Calculated properties

- Ge2 Ni1 Zr2 [C2/m]: r²SCAN shear modulus G 83 GPa, Young's modulus 210 GPa
- CdMnGa4Se8 [P-4]: r2SCAN+rVV10 (remark: without scattering by spins) aa component of the lattice thermal conductivity tensor at room temperature (BTE with r2SCAN force constants) 4.42 W/m·K, r2SCAN lattice thermal conductivity κL in the b direction at room temperature from the phonon Boltzmann equation 4.42 W/m·K, c-axis phonon thermal conductivity κph at room temperature (Boltzmann transport equation, r²SCAN meta-GGA) 5.52 W/m·K, mean κ_lat at room temperature with no phonon–isotope scattering (r2SCAN phonon BTE) 4.88 W/m·K, highest principal lattice thermal conductivity (LTC) at room temperature from an r2SCAN phonon BTE calculation 5.52 W/m·K
- Rh6 Sn1 W1 [P4/mmm]: r²SCAN E_f -0.3 eV/atom
- VOF [Pmn21]: Boltzmann equation in the hybrid HSE06 coherence (tunnelling) conductivity normalised to total κL at room temperature (HSE06 + BTE) 5.77 %, average phonon linewidth as a percentage of frequency at room temperature from a BTE calculation at the HSE06 level 1.23 %
- Pd2InGa [P63/mmc], (11-20) surface: r²SCAN workfunction 4.5 eV
- C1 N1 Ti2 [P4/mmm]: r²SCAN E_f -1.5 eV/atom
- Al1 B1 Ba1 O4 [R3]: HSE06 E_f -3.0 eV/atom
- Bi1 In2 Sb1 [I-42d]: r2SCAN+rVV10 daylight transmittance at a film thickness of 10 nm 36 %, negative of the ratio of the real to the imaginary part of the permittivity at 633 nm 0.00, reflectivity at 633 nm 43 %, polarization contrast in reflectance at 633 nm 1 points, CIELAB a* − b* 2.0